Simulation summary

formula & space group & system & method & remark & energy of substitution [eV] \\
\hline
Mg$_{2}$GaSbN$_{4}$ & Pmn2$_{1}$ & Hg on the Ga site (Hg$_{\mathrm{Ga}}$), 1 in every 4 substituted & DFT-HSE06 & doubtful: it includes the strain energy of another functional's geometry & 5.3 \\
La$_{3}$AlN (lanthanum aluminum nitride) & R$\bar{3}$m & As on the N site (As$_{\mathrm{N}}$), 1 in every 7 substituted & DFT-PBEsol & - & 2.5 \\
famatinite Cu$_{3}$SbS$_{4}$ & I$\bar{4}$2m & Ga on the Sb site (Ga$_{\mathrm{Sb}}$), 1 in every 4 substituted & DFT-r2SCAN & - & -1.7 \\
InAl5N4P2 & Cm & Ge substituting for Al (site 3 of 5), 1 in 15 & BEEF-vdW & doubtful: it includes the strain energy of another functional's geometry & 2.1 \\